First-principles data

* polar Pca2_1 Hf₀.₅Zr₀.₅O₂(001) slab between the (110) faces of two tungsten electrodes shorted together, 8 cation planes thick, ordered alloy, bcc W strained to fit the film, abrupt single-domain model, polarization counted from cubic fluorite, with Ti in place of all the outermost cations at its top interface, polarized toward the top interface: r2SCAN+rVV10 (remark: the same calculation in HSE06 missed its lab check) electron Schottky barrier height with polarization pointing away from the interface 1.68 eV, electron Schottky barrier height with polarization pointing toward the interface 1.98 eV, p-type SBH (polarization away from the interface) 2.94 eV, p-type Schottky barrier with polarisation pointing towards the interface 2.65 eV
* short-circuited metal-ferroelectric-metal capacitor of P4mm PbTiO₃(001) with RuO₂-terminated SrRuO₃(001) as the metal, PbO-terminated film of 13 cation planes, cubic perovskite SrRuO₃ electrodes coherently strained to the film, sharp interfaces, monodomain: PBEsol with a finer k-mesh on r2SCAN+rVV10 geometries (remark: the same calculation in HSE06 missed its lab check; a band edge is near the Fermi level in r2SCAN+rVV10, so carriers may spill into the film) electron Schottky barrier height with polarization pointing away from the interface 0.92 eV, electron Schottky barrier height with polarization pointing toward the interface -0.01 eV, p-type SBH (polarization away from the interface) 0.69 eV, p-type Schottky barrier with polarisation pointing towards the interface 1.62 eV
* polar Pca2_1 HfO₂(001) slab between the (0001) faces of two ruthenium electrodes shorted together, 8-cation-layer monodomain film, sharp interfaces, hcp Ru electrodes strained to the film lattice, P referenced to cubic fluorite: LDA on r2SCAN+rVV10 geometries (remark: the same calculation in HSE06 missed its lab check; the electrode is strained by up to 6.4%) electron Schottky barrier height with polarization pointing away from the interface 2.09 eV, electron Schottky barrier height with polarization pointing toward the interface 2.28 eV, p-type SBH (polarization away from the interface) 2.24 eV, p-type Schottky barrier with polarisation pointing towards the interface 2.05 eV
* ferroelectric Pca2_1 Hf₀.₅Zr₀.₅O₂(111) film sandwiched between N-terminated WN(0001) electrodes under short-circuit conditions, tFE = 6 cation layers, ordered alloy, WN (NiAs type) strained to match the FE, single domain, abrupt electrode/FE interfaces, P = 0 for cubic fluorite: RPBE on r2SCAN+rVV10 geometries (remark: the same calculation in HSE06 missed its lab check; an electrode reconstructed) electron Schottky barrier height with polarization pointing away from the interface 1.55 eV, electron Schottky barrier height with polarization pointing toward the interface 2.12 eV, p-type SBH (polarization away from the interface) 2.58 eV, p-type Schottky barrier with polarisation pointing towards the interface 2.02 eV